FeCoPt [P63/mmc, #194], P = 6 GPa by EAM (force field) => volume 11.6 Å³/atom